Simulation summary

Formula & Space group & System & Theory & Remark & Result \\
\hline
HfC & Fm-3m & dissolved In, rich limits set by the pure elements or spontaneous vacancies, ignoring other compounds & DFT-r2SCAN & this method missed its lab check & Q (V_C mechanism, equilibrium, Hf-rich, from the most stable site) 3.63 eV; equilibrium E_a for C-vacancy-assisted diffusion from the ground-state site, C-rich 7.92 eV \\
ZrC (zirconium carbide) & Fm3̄m, No. 225 & Ni solute, rich limits from the elemental reference phases or the onset of spontaneous vacancy formation, neglecting secondary compound phases & optB86b-vdW on r2SCAN geometries & the same calculation in r2SCAN missed its lab check & Q (V_C mechanism, equilibrium, Zr-rich, from the most stable site) 2.57 eV; equilibrium E_a for C-vacancy-assisted diffusion from the ground-state site, C-rich 3.76 eV \\